Zn₃GaAlSe₆ [R3m, no. 160] was studied in HISS, where its calculated band-gap energy equals 0.44 eV.
Ti2MoNbRu4 [P4/mmm] was studied in PBEsol, where its atomic volume equals 14.6 Å^3/atom.
Sr₄SnS₅ [I4/mmm, no. 139] was studied in r²SCAN, where its formation energy per atom equals -2.07 eV/atom.
MgPt₂Al [P4/mmm, no. 123] (on the lattice of MgAu2Al) was studied in LAK, where its N(E) within ~0.2 eV of EF equals 0.440 states/eV per atom and its average band velocity magnitude at EF equals 7.276 10⁵ m/s.
Within SevenNet-l3i5 (machine-learned potential), Mo2NbSi2 [P4/mbm] is found to have a compression modulus of 213 GPa.
SrTaP₂O₈ [C2/m, no. 12] was studied in PET-OMat-S (machine-learned potential) (remark: without LO-TO splitting), where its highest phonon wavenumber at q = 0 (without LO–TO splitting) equals 1152 cm⁻¹.
TiRuAl₄ [Cmmm, no. 65] was studied in r²SCAN+SOC, where its atomic volume equals 18.3 Å^3/atom.
Within PBEsol, Cd₂Hg₃Zn₃Te₈ [P3m1, no. 156] is found to have a wavenumber of the lowest-lying optical phonon at the Brillouin zone centre (negative if imaginary) of 14.34 cm⁻¹, an average κL at 300 K of 1.493 W/mK, a κ_lat ⊥ c at 300 K of 1.670 W/mK and a κl,avg (300 K, no isotope scattering) of 1.508 W/mK.
Within MACE-MPA-0+D3(BJ) (machine-learned potential), MgHfIrIn [F4̄3m, no. 216] is found to have an atomic volume of 17.4 Å^3/atom.
TiNbMoCu [F4̄3m, no. 216] (+1% biaxial strain in the (001) plane) was studied in HSEsol (remark: without LO-TO splitting), where its highest phonon wavenumber at q = 0 (without LO–TO splitting) equals 245 cm⁻¹.
Within PBEsol, VNb₂CN₂ [I4/mmm, no. 139] is found to have an atomic volume of 10.1 Å^3/atom.
Within mTASK, ZnSiN2 [P3m1] is found to have a hole eff. mass (directional harmonic avg.) of 0.769 m0.
TiSnTe₄ [I4̄, no. 82] was studied in PBEsol, where its C44 equals 9.76 GPa, its ν_VRH equals 0.316, its polycrystalline P-wave velocity equals 2.160 km s⁻¹, its polycrystalline shear wave velocity equals 1.121 km s⁻¹ and its θD from elastic constants equals 115.5 K.
Within r²SCAN, CaYCuAl [F-43m] is found to have a ρ of 3.943 g/cm³, an avg. NN distance rNN of 3.108 Å, an a of 7.178 Å and an Al-site bond length averaged over the 8 nearest neighbours of 3.108 Å.
Within GW (G0W0@r²SCAN), Sr₄N₂Se [Cmcm, no. 63] is found to have a calculated direct band gap of 1.137 eV.
Within LDA, CsKPdCl₄ [Pmmm, no. 47] (-3% biaxial strain in the (001) plane) is found to have an atomic volume of 28.3 Å^3/atom.
Co2ZrGe2 [I4/mmm] was studied in r²SCAN+rVV10, where its N(E) within ~0.2 eV of EF equals 0.517 states/eV per atom.
Within optB88-vdW, BiAsSe₃ [R3m, no. 160] (at 3 GPa) is found to have a calculated band-gap energy of 0.21 eV.
Y₂AsSe [Pmmn, no. 59] was studied in PET-OMAD-S (machine-learned potential), where its atomic volume equals 23.3 Å^3/atom.
Sr₂CaAu₃Si₆ [C2/m, no. 12] was studied in LDA, where its N(E) within ~0.4 eV of EF equals 0.268 states/eV per atom.
Within r²SCAN, CuTiP₂ [P4/nmm, no. 129] is found to have a ρ of 5.305 g/cm³, an avg. NN distance rNN of 2.451 Å, an a of 3.475 Å, a unit-cell parameter c of 8.985 Å and a Ti-site bond length averaged over the 8 nearest neighbours of 2.600 Å.
Within PBEsol+DMFT, ZrCo₂P₂ [P3̄m1, no. 164] (at 1.5 GPa) is found to have a max. long-lived d moment (PM state) of 0.152 μ_B, a maximum equal-time d-shell moment of 1.381 μ_B and a quasiparticle mass enhancement 1/Z of 1.225.
Bi₂O₂Se [I4/mmm, no. 139] (-1% uniaxial strain along [100]) was studied in r²SCAN, where its energy difference ΔE with respect to the unstrained lattice equals 0.726 meV/atom and its uniaxial stress (+ tensile, − compressive) equals -1.269 GPa.
Within r²SCAN, Rh2ZnAl [P4/mmm] is found to have a N(E) within ~0.2 eV of EF of 0.261 states/eV per atom, an average band velocity magnitude at EF of 7.711 10⁵ m/s, a free-carrier plasma energy averaged over all directions of 6.032 eV, an unscreened plasma energy in the basal plane of 6.181 eV, an intraband plasma frequency ωp (E ∥ c) of 5.722 eV and a ρ × λ (directional average) of 11.70 10⁻¹⁶ Ω m².